Calculated properties

PBE+D3(BJ) run on S5 Se3 W4 [Pm, no. 6], Pm order with 18% unlike pairs finished: energy measured from that of the Pm ordering with an unlike-pair fraction of 25% = 3.425 meV/atom